Computed values

| crystal | system | functional | remark | result |
|---|---|---|---|---|
| nitrogen-on-oxygen substitutional defect in InGaZnO4 (amorphous, 270 K/ps cooling) | on O site, pre-defect bond distances to Ga/In/In = 1.82/2.14/2.32 Å | HSE06 | a learned potential made the glass; not checked against measurements, and a related check on crystals missed; a single hole may be bound too weakly; one site in one model | E_CBM - E(+/0) 0.21 eV; E_CBM - E(0/-) 0.97 eV; E(+/0) - E_VBM 2.24 eV; E(0/-) - E_VBM 1.48 eV |
| molecular O2 trapped interstitially in an amorphous In/Ga/Zn oxide, In:Ga:Zn = 1:3:2 | cavity-adjacent position occupied in the 0 charge state by spin-triplet O2, both O atoms uncoordinated by metal | HISS | a learned potential made the glass; not checked against measurements, and a related check on crystals missed; one site in one model | E_CBM - E(0/2-) 1.10 eV; E_CBM - E(0/-) 1.02 eV; E_CBM - E(-/2-) 1.19 eV |
| O_i defect in amorphous Ga-Zn oxide, cation ratio Ga:Zn = 1:5 | at a site where it relaxes in charge state 0 to a peroxide ion, with O–Zn bonds of 2.01, 2.05 and 2.08 Å on one O and 2.00 and 2.14 Å on the other | HSE06 (relaxed in HSE06) | a learned potential made the glass; not checked against measurements, and a related check on crystals missed; one site in one model; a lower form of another sort isn't counted | E_CBM - E(0/-) 0.52 eV; E(0/-) - E_VBM 2.07 eV |